Computed values

Q: What does DFT (r2SCAN) give for Zn5HgTe6 (#156)?
A: The hole effective mass (harmonic mean over directions) is 0.271 m_0.

Q: What does DFT (r2SCAN) give for BiCa (#194) (under biaxial strain of +0.8% in the (0001) plane) (remark: doubtful)?
A: The strain energy Es is 1.214 meV/atom.

Q: What does PET-OMat-S (machine-learned potential) give for Ag2GeSSe2 (Cmc21)?
A: The mean atomic volume is 25.2 Å³/atom.

Q: What does optB88-vdW give for ordered FrBa0.5Sr0.5F3 (#225) (under biaxial strain of -2% in the (111) plane) (remark: doubtful: the cell may not be fully relaxed)?
A: The calculated band gap is 5.52 eV.

Task: estimate the DFT (r2SCAN) result for ordered Sr0.5Ca0.5AuGa (#164) (-1.5% [1-100] uniaxial strain).
Answer: mean atomic volume 23.1 Å³/atom

Q: What does DFT-PBEsol give for NbSi2 (niobium disilicide) (#63) (under biaxial strain of +2.4% in the (001) plane) (remark: without LO-TO splitting)?
A: The highest Γ-point phonon frequency is 427 cm^-1.

Task: estimate the optPBE-vdW result for AlZn3Sr (#107).
Answer: mean density of states in a window of roughly ±0.2 eV centred on EF 0.489 states/eV per atom

Task: estimate the SevenNet-0 (machine-learned potential) result for MgZnSi2O6 (I222).
Answer: formation energy from the elements -2.55 eV atom⁻¹